DFT results

bare Ta(110), surface Ta atom (bonded to 10 Ta, and to O and C of the adsorbate; 0.1 Å above the adsorbate-free surface's top heavy atom) beside intact adsorbed acetylacetone (enol), coverage 0.81 per nm² / RPBE ΔSCF on r2SCAN+rVV10 geometries (remark: its lab check passed, but had no case like this) / Ta 4f7/2 core-level binding energy (CLBE, Fermi-level reference, aligned to one measured peak): 22.19 eV / Ta 4f7/2 core-level shift with respect to the substrate line: 0.63 eV
(101)-oriented α-cristobalite SiO2 with surface concentrations of 2.4 × 10¹⁴ OSi(CH3)3/cm² and 2.4 × 10¹⁴ OH/cm², Ta atom (bonded to 5 F, and to O of the surface) of intact adsorbed TaF5, at a coverage of 0.61/nm² / HSE06 ΔSCF on r2SCAN+rVV10 geometries (remark: its lab check passed, but had no case like this; one of several forms of this termination; its calibration, in a metal, may not carry over; less sure, as electrons probably drifted into a level that the hole pulls down; less sure for a transition metal in a compound) / BE(Ta 4f7/2) relative to E_vac of the surface prior to adsorption (single-line experimental calibration): 33.95 eV